Q: What does PBE0 give for SnSi₂O₆ (C2, monoclinic) (external pressure of 3 GPa)?
A: The calculated smallest direct gap is 6.125 eV.

Q: What does WC give for PbZrSr₂O₆ (P4/mmm, tetragonal)?
A: The calculated smallest direct gap is 1.794 eV.